DFT results

crystal & space group & method & result \\
\hline
NaSn$_3$SbTe$_5$ & No. 160 & r2SCAN+rVV10 & electrons per atom (filled shells, Sn 5s) 1.9; band centre from the valence band top (filled shells, Sn 5s) -6.37 eV; electrons per atom (filled shells, Sn 5p) 2.0; electrons per atom (filled shells, Sb 5s) 1.9; band centre from the valence band top (filled shells, Sb 5s) -9.21 eV; electrons per atom (filled shells, Sb 5p) 2.7 \\
orthorhombic Na$_2$Fe(PO$_4$)F & - & r2SCAN+U & electrons per atom (filled shells, Fe 3d) 6.2; band centre from the valence band top (filled shells, Fe 3d) -3.46 eV; electrons per atom (filled shells, P 3p) 1.1; band centre from the valence band top (filled shells, P 3p) -6.57 eV; electrons per atom (filled shells, O 2p) 5.1; band centre from the valence band top (filled shells, O 2p) -4.37 eV \\